DFT results

We ran r2SCAN on the (110) surface of Au4Ag (C2/m) (6.9 Å film) and found that its density of states within about 0.2 eV of the Fermi level is 0.255 states/eV per atom.
When PtSSe (No. 164) is calculated with optB88-vdW, the density of states within about 0.2 eV of the Fermi level is 0.089 states/eV per atom.
We ran BLYP on CaMgAu<sub>2</sub> (11-20) (No. 166) (9.3 Å thin film) and found that its density of states within about 0.2 eV of the Fermi level is 0.408 states/eV per atom.
We ran PBEsol on the (001) surface of FeCoNi3 (Cmcm) (3.5 Å film) and found that its density of states within about 0.2 eV of the Fermi level is 1.111 states/eV per atom, its spin polarisation near the Fermi level is -65.30 % and its largest spin moment on one atom is 2.936 μB.
We ran r2SCAN on a (11-20) surface slab of LaIrZn (thickness ~11 Å, Co replacing the outermost Ir atoms) and found that its density of states within about 0.2 eV of the Fermi level is 0.668 states/eV per atom.
When Cs<sub>2</sub>TaBr<sub>6</sub> (110) (No. 225) (15.1 Å thin film) is calculated with rev-vdW-DF2, the density of states within about 0.2 eV of the Fermi level is 1.234 states/eV per atom.
When FePtCu<sub>2</sub> (No. 119) is calculated with r2SCAN, the density of states within about 0.2 eV of the Fermi level is 0.578 states/eV per atom, the mean Fermi velocity is 3.420 10⁵ m/s, the spin polarisation near the Fermi level is -58.89 % and the largest spin moment on one atom is 3.346 μB.
When TaNb<sub>2</sub>C<sub>3</sub> (100) (No. 129) (9.4 Å thin film) is calculated with HSE06, the density of states within about 0.2 eV of the Fermi level is 0.240 states/eV per atom.
We ran LDA on TiIn (001) (No. 51) (10.2 Å thin film) and found that its density of states within about 0.2 eV of the Fermi level is 1.552 states/eV per atom.
When ordered Mg<sub>0.5</sub>Zn<sub>1.5</sub>Rh (010) (No. 11) (8.1 Å thin film) is calculated with PBEsol, the density of states within about 0.2 eV of the Fermi level is 0.475 states/eV per atom.
We ran optB88-vdW on Sc<sub>2</sub>IrCo (No. 225) and found that its density of states within about 0.2 eV of the Fermi level is 0.360 states/eV per atom, its mean Fermi velocity is 4.679 10⁵ m/s, its spin polarisation near the Fermi level is 32.89 % and its largest spin moment on one atom is 0.448 μB.
We ran HSE06 on the (11-20) surface of Be6NiZn (R-3m) (3.7 Å film) and found that its density of states within about 0.2 eV of the Fermi level is 0.292 states/eV per atom.
We ran PBEsol on a (100) film of Au2Cu8Ge (about 13 Å thick (on the ordered crystal's own axes)) and found that its density of states within about 0.2 eV of the Fermi level is 0.354 states/eV per atom.
When V<sub>2</sub>MnPd<sub>8</sub> (001) (No. 12) (11.7 Å thin film) is calculated with r2SCAN, the density of states within about 0.2 eV of the Fermi level is 0.770 states/eV per atom, the spin polarisation near the Fermi level is 49.49 % and the largest spin moment on one atom is 4.286 μB.
When Ir2Ni (I4/mmm) is calculated with vdW-DF-C09, the density of states within about 0.2 eV of the Fermi level is 1.333 states/eV per atom and the mean Fermi velocity is 3.966 10⁵ m/s.
When an atomically thin sheet of PtPdTe<sub>3</sub>Se (No. 156) (2-layer-thick film) is calculated with rVV10, the density of states within about 0.2 eV of the Fermi level is 0.502 states/eV per atom.
When Rh<sub>4</sub>CoNi<sub>5</sub> (100) (No. 12) (12.8 Å thin film) is calculated with HSE06 (remark: doubtful: the run may have ended in a false, metastable or unconverged electronic or spin state), the density of states within about 0.2 eV of the Fermi level is 0.367 states/eV per atom and the spin polarisation near the Fermi level is -33.74 %.
When a (010) film of La3In2 (about 7 Å thick, with Ga for the outermost In) is calculated with PBEsol, the density of states within about 0.2 eV of the Fermi level is 1.190 states/eV per atom.
When Co<sub>3</sub>PdNi<sub>2</sub> (101) (No. 123) (7.3 Å thin film) is calculated with PBEsol, the density of states within about 0.2 eV of the Fermi level is 1.357 states/eV per atom, the spin polarisation near the Fermi level is -76.18 % and the largest spin moment on one atom is 1.941 μB.
When CoAlGe (100) (No. 129) (11.7 Å thin film) is calculated with PBEsol, the density of states within about 0.2 eV of the Fermi level is 0.533 states/eV per atom and the largest spin moment on one atom is 0.000 μB.
We ran PBEsol on BaAu<sub>3</sub>Si (11-20) (No. 160) (13.5 Å thin film) (remark: doubtful: the cells may differ in a second way, such as a distortion that only some of them made, so their differences needn't come from the stated change) and found that its density of states within about 0.2 eV of the Fermi level is 0.391 states/eV per atom.
We ran TM on Pd<sub>4</sub>BiAs<sub>3</sub> (No. 44) and found that its density of states within about 0.2 eV of the Fermi level is 0.439 states/eV per atom.
When CrRh<sub>5</sub> (No. 189) is calculated with HSE06, the density of states within about 0.2 eV of the Fermi level is 0.835 states/eV per atom.
When VNi<sub>8</sub> (100) (No. 139) (11.1 Å thin film) is calculated with PBEsol, the density of states within about 0.2 eV of the Fermi level is 1.399 states/eV per atom, the spin polarisation near the Fermi level is -50.17 % and the largest spin moment on one atom is 0.620 μB.
When a (001) surface slab of ordered LaP<sub>0.8</sub>As<sub>0.2</sub> (approx. thickness: 11 Å, orientation: {110} (parent cubic basis), substitution: Nd for outermost La) is calculated with r2SCAN, the density of states within about 0.2 eV of the Fermi level is 0.635 states/eV per atom, the spin polarisation near the Fermi level is 75.14 % and the largest spin moment on one atom is 3.217 μB.
When Pt<sub>4</sub>Cu<sub>3</sub> (100) (No. 139) (5.4 Å thin film) is calculated with HISS, the density of states within about 0.2 eV of the Fermi level is 0.472 states/eV per atom.
When the (110) surface of Zr4CN3 (P4/mmm) (11.5 Å film) is calculated with PBEsol, the density of states within about 0.2 eV of the Fermi level is 0.353 states/eV per atom.
When AgCuZn<sub>2</sub> (11-20) (No. 166) (4.1 Å thin film) is calculated with PBEsol (remark: doubtful), the density of states within about 0.2 eV of the Fermi level is 0.390 states/eV per atom.
When a (001) surface slab of Ni<sub>2</sub>AuCu<sub>8</sub> (around 11 Å in thickness, indices relative to the ordered structure's axes) is calculated with OFR2, the density of states within about 0.2 eV of the Fermi level is 0.474 states/eV per atom.
When VRh<sub>3</sub>Ga<sub>2</sub> (No. 123) is calculated with r²SCAN+SOC, the density of states within about 0.2 eV of the Fermi level is 0.468 states/eV per atom.
We ran WC on Pd<sub>2</sub>Al (100) (No. 62) (8.1 Å thin film) and found that its density of states within about 0.2 eV of the Fermi level is 0.421 states/eV per atom.
When InAlBSb<sub>3</sub> (010) (No. 44) (6.2 Å thin film) is calculated with PBEsol, the density of states within about 0.2 eV of the Fermi level is 0.200 states/eV per atom.